When Cs4Sb3As3 (Cm) is calculated with DFT (PBE), the average nearest-neighbor distance for arsenic atoms is 2.408 angstrom.